DFT results

At the DFT-PBE level, PbSb2O6-type CaSb2O6 (space group P-31m) shows a hole mass (harmonic mean over directions) of 3.325 m_e. According to DFT-r2SCAN, ordered Sn0.5Ge0.25Si0.25O2 (space group I-4, no. 82) (remark: doubtful) has a hole mass (harmonic mean over directions) of 9.033 m_e. At the DFT-PBEsol level, ordered BaZr0.5Ti0.5O3 (space group Amm2, no. 38) ((001) in-plane biaxial strain of +1.5%) (remark: doubtful) shows a hole mass (harmonic mean over directions) of 1.278 m_e. According to TPSS, cubic BZO (space group Pm-3m, no. 221) (remark: doubtful) has a hole mass (harmonic mean over directions) of 1.234 m_e. According to DFT-PBEsol, SiO2 (space group C2/c) (-3% uniaxial strain along [010]) (remark: doubtful) has a hole mass (harmonic mean over directions) of 3.102 m_e. At the GLLB-SC level, a 2D slab of Bi2ScSbSe2Te4 (biaxially strained in plane by +6%) shows a hole mass (harmonic mean over directions) of 1.165 m_e. At the SCAN level, InGaAl2N4 (space group P-42m) shows a hole mass (harmonic mean over directions) of 0.511 m_e. At the DFT-PBEsol level, BaMgMoWO8 (space group I-4, no. 82) (remark: doubtful) shows a hole mass (harmonic mean over directions) of 1.879 m_e. According to TASK, GaB2N2P (space group P3m1, no. 156) (at 5 gigapascals) has a hole mass (harmonic mean over directions) of 0.320 m_e. At the PBE+U level, ScCu2InO4 (space group P2/m, no. 10) (remark: doubtful) shows a hole mass (harmonic mean over directions) of 2.946 m_e. At the DFT-r2SCAN level, YLuSi2O7 (space group C2/m, no. 12) (-1.5% biaxial strain in (100), no Poisson relaxation) shows a hole mass (harmonic mean over directions) of 2.807 m_e, an energy relative to the unstrained cell of 7.360 meV/atom and a mean in-plane stress, positive in tension of -5.667 GPa. According to PBE+D3(BJ), Ge2SiN4 (space group Cc, no. 9) (at 4 gigapascals) (remark: doubtful) has a hole mass (harmonic mean over directions) of 1.311 m_e. At the DFT (LDA) level, ordered MnZr0.5Ti0.5O3 (space group R3, no. 146) shows a hole mass (harmonic mean over directions) of 3.227 m_e and a largest spin moment on one atom of 3.988 μB. At the DFT (LDA) level, Cs5RbI6 (space group P-3m1, no. 164) shows a hole mass (harmonic mean over directions) of 1.121 m_e. According to revPBE, lanthanum lutetium oxide (space group P3m1, no. 156) has a hole mass (harmonic mean over directions) of 1.051 m_e. At the DFT-PBE level, YScAl2N4 (space group Pmm2) (-2.25% biaxial strain in the (100) plane, other dimensions held) shows a hole mass (harmonic mean over directions) of 0.478 m_e, an energy relative to the unstrained cell of 18.44 meV/atom and a mean in-plane stress, positive in tension of -12.38 GPa. According to GLLB-SC, ordered MoS1.5Se0.5 (space group P-3m1, no. 164) has a hole mass (harmonic mean over directions) of 0.869 m_e. According to DFT-PBEsol, ordered Ga0.5Al0.5N (space group P3m1, no. 156) has a hole mass (harmonic mean over directions) of 0.707 m_e. At the rSCAN level, YScB2N4 (space group Cm, no. 8) (remark: doubtful) shows a hole mass (harmonic mean over directions) of 1.240 m_e. At the DFT-PBE level, ZrGeSiO6 (space group P2) (remark: doubtful) shows a hole mass (harmonic mean over directions) of 2.696 m_e. At the LAK level, NaLaHfTiO6 (space group F-43m, no. 216) (remark: doubtful) shows a hole mass (harmonic mean over directions) of 1.431 m_e. At the DFT-PBE level, ordered Ba0.5Sr0.5HfO3 (space group P4/mmm, no. 123) (ε_[110] = +2%, uniaxial) (remark: doubtful) shows a hole mass (harmonic mean over directions) of 1.316 m_e. At the DFT-PBEsol level, ordered KCd0.5Zn0.5P (space group P-6m2, no. 187) (remark: doubtful: the gap is so narrow that the bands may be inverted) shows a hole mass (harmonic mean over directions) of 0.128 m_e. At the PBE+D4 level, double perovskite Sr2AlSbO6 (ε_[110] = +1.5%, uniaxial) shows a hole mass (harmonic mean over directions) of 0.980 m_e, an energy relative to the unstrained cell of 2.208 meV/atom and a uniaxial stress, positive in tension of 3.840 GPa.